Li2HgSiTe4 in I-42m was studied in r2SCAN+rVV10, where its computed band gap E_g equals 1.16 eV. TiPt6Sb in R-3m was studied in r²SCAN, where its computed band gap E_g equals 0.00 eV. orthorhombic BaNb2O4 in Cmm2, No. 35 was studied in r2SCANh, where its computed band gap E_g equals 1.28 eV. Within HSE06, Zn3Al2Sn3N8 in Pc is found to have a computed band gap E_g of 1.95 eV.